{"formula": "pristine Rh(111)", "case": "surface Rh atom (bonded to 9 Rh, and to Cl and Al of the adsorbate; 0.1 Å above the adsorbate-free surface's top heavy atom) beside intact adsorbed AlMeCl2, coverage 1.01 per nm²", "xc": "r2SCAN ΔSCF on r2SCAN+rVV10 geometries", "remark": "its lab check passed, but had no case like this", "binding energy of the Rh 3d5/2 photoemission line (zero at the Fermi level, calibrated using one measured line) [eV]": 306.99, "binding energy offset of the rhodium 3d5/2 photoemission peak from the substrate's own peak [eV]": -0.23, "initial-state component of the Rh 3d5/2 binding energy shift with respect to the substrate line [eV]": -0.32, "final-state component of the Rh 3d5/2 CLS (referenced to the substrate line) [eV]": 0.09}